{"formula": "gas-phase electron-impact dissociative ionization e + SiCl₃(NSi₂H₆) → SiCl₂(NSi₂H₆)⁺ + Cl + 2e", "xc": "PBE0-D3(BJ)//ωB97X-D3(BJ)", "remark": "not checked against measurements", "0 K thermochemical threshold energy [eV]": 11.63}
{"formula": "the gas-phase dissociative ionization e⁻ + HfCl2Br2 → HfCl2Br + Br⁺ + 2 e⁻", "xc": "ωB97M-V//ωB97X-D3(BJ)", "remark": "not checked against measurements", "0 K thermochemical threshold energy [eV]": 16.15}